Calculated properties

harmonic transition-state theory on RPBE//rev-vdW-DF2 run on reaction BH3* + Cl* → BH2* + HCl* on Mo(110) precovered with 5.3 Cl per nm², cell cross-section 1.12 nm^2 (remark: the layer rearranges into a higher form than its reference, and a lower one may exist) finished: common logarithm of the rate constant of the forward reaction in s⁻¹ per site, at 200 °C and unit coverages = -4.6, common logarithm of the rate constant of the forward reaction in s⁻¹ per site, at 300 °C and unit coverages = -1.2, common logarithm of the rate constant of the forward reaction in s⁻¹ per site, at 400 °C and unit coverages = 1.1
harmonic transition-state theory on RPBE//rev-vdW-DF2 run on the reaction Al(acac)Cl* → Al(acac)* + Cl* on Al/Ir-terminated IrAl(110), acac: acetylacetonate finished: log10 of the rate constant of the forward reaction in s⁻¹ at 200 °C = 13.0, log10 of the rate constant of the forward reaction in s⁻¹ at 300 °C = 13.1, log10 of the rate constant of the forward reaction in s⁻¹ at 400 °C = 13.1, log10 k_b (s⁻¹ per site, unit coverages) at 300 °C = 6.8
harmonic transition-state theory on RPBE//rev-vdW-DF2 run on H transfer to the surface, AlH3(N(CH3)3)* → AlH2(N(CH3)3)* + H*, on Al-terminated Al3Ti(110) finished: log10 of the rate constant of the forward reaction in s⁻¹ at 200 °C = 11.9, log10 of the rate constant of the forward reaction in s⁻¹ at 300 °C = 12.1, log10 of the rate constant of the forward reaction in s⁻¹ at 400 °C = 12.3, log10 k_b (s⁻¹ per site, unit coverages) at 300 °C = 11.0, common logarithm of the reaction probability per molecule striking the surface from the gas at 300 °C = -0.6
harmonic transition-state theory on RPBE//rev-vdW-DF2 run on reaction Al(N(CH3)2)(EtCp)* → Al(N(CH3)2)* + (EtCp)* on Al/Co-terminated CoAl(110) (remark: the program warned about an electronic state) finished: log10 of the rate constant of the forward reaction in s⁻¹ at 200 °C = 12.5, log10 of the rate constant of the forward reaction in s⁻¹ at 300 °C = 12.8, log10 of the rate constant of the forward reaction in s⁻¹ at 400 °C = 13.0, log10 k_b (s⁻¹ per site, unit coverages) at 300 °C = 7.0